{"compound": "Ta4Si", "space_group": "P21/m, No. 11", "system": "compare: mixture", "method": "BEEF-vdW against the same mixture relaxed again", "BEEF-vdW energy relative to the mixture of competing phases [meV per atom]": 15}
{"compound": "Al3O4(OH)", "space_group": "Cc", "system": "compare: mixture", "method": "BEEF-vdW against the same mixture relaxed again", "BEEF-vdW energy relative to the mixture of competing phases [meV per atom]": 40}
{"compound": "BeGa2GeN4", "space_group": "Pc, No. 7", "system": "compare: mixture", "method": "BEEF-vdW against the same mixture relaxed again", "BEEF-vdW energy relative to the mixture of competing phases [meV per atom]": 12}
{"compound": "YCu3Ge2", "space_group": "Pmmn, No. 59", "system": "compare: mixture", "method": "BEEF-vdW against the same mixture relaxed again", "BEEF-vdW energy relative to the mixture of competing phases [meV per atom]": 33}
{"compound": "Nb3N2", "space_group": "R-3c", "system": "compare: mixture", "method": "BEEF-vdW against the same mixture relaxed again", "BEEF-vdW energy relative to the mixture of competing phases [meV per atom]": 27}
{"compound": "TiMo4Ga2", "space_group": "Pmm2, No. 25", "system": "compare: mixture", "method": "BEEF-vdW against the same mixture relaxed again", "BEEF-vdW energy relative to the mixture of competing phases [meV per atom]": 5}
{"compound": "MoRh2Cu", "space_group": "I4/mmm, No. 139", "system": "compare: mixture", "method": "BEEF-vdW against the same mixture relaxed again", "BEEF-vdW energy relative to the mixture of competing phases [meV per atom]": 70}
{"compound": "ZrTa2C2", "space_group": "R-3m, No. 166", "system": "compare: mixture", "method": "BEEF-vdW against the same mixture relaxed again", "BEEF-vdW energy relative to the mixture of competing phases [meV per atom]": -9}
{"compound": "TiAu6", "space_group": "C2/m, No. 12", "system": "compare: mixture", "method": "BEEF-vdW against the same mixture relaxed again", "BEEF-vdW energy relative to the mixture of competing phases [meV per atom]": 8}
{"compound": "ScSbS3", "space_group": "Pnma, No. 62", "system": "compare: mixture", "method": "BEEF-vdW against the same mixture relaxed again", "BEEF-vdW energy relative to the mixture of competing phases [meV per atom]": -4}
{"compound": "ZrNbWN5", "space_group": "Pnma, No. 62", "system": "compare: mixture", "method": "BEEF-vdW against the same mixture relaxed again", "BEEF-vdW energy relative to the mixture of competing phases [meV per atom]": 5}
{"compound": "Ca2ScS3", "space_group": "P-3m1, No. 164", "system": "compare: mixture", "method": "BEEF-vdW against the same mixture relaxed again", "BEEF-vdW energy relative to the mixture of competing phases [meV per atom]": 48}
{"compound": "Ta4N", "space_group": "C2/m", "system": "compare: mixture", "method": "BEEF-vdW against the same mixture relaxed again", "BEEF-vdW energy relative to the mixture of competing phases [meV per atom]": 4}
{"compound": "HgCd2BeTe4", "space_group": "I-42m, No. 121", "system": "compare: mixture", "method": "BEEF-vdW against the same mixture relaxed again", "BEEF-vdW energy relative to the mixture of competing phases [meV per atom]": 22}
{"compound": "Nb8Si", "space_group": "C2/m, No. 12", "system": "compare: mixture", "method": "BEEF-vdW against the same mixture relaxed again", "BEEF-vdW energy relative to the mixture of competing phases [meV per atom]": 10}